DFT results

## clean, unfunctionalized surface of amorphous HfO2, reaction MoF6 → MoF5* + F*, supercell area 1.19 nm², p_gas = 10 Pa
transition-state theory on r2SCAN+rVV10 results
remark: this method missed its lab check on sticking probabilities; a higher saddle may lie on the way; a lower, reacted state exists; an upper limit; includes a rearrangement of the surface; no saddle was found; one patch of a glass that a learned potential made
base-10 logarithm of the per-site net rate in s⁻¹ at 150 °C, assuming no competing reactions: 4.2
base-10 logarithm of the per-site net rate in s⁻¹ at 250 °C, assuming no competing reactions: 4.2
base-10 logarithm of the per-site net rate in s⁻¹ at 350 °C, assuming no competing reactions: 4.2
base-10 logarithm of the per-site net rate in s⁻¹ at 450 °C, assuming no competing reactions: 4.1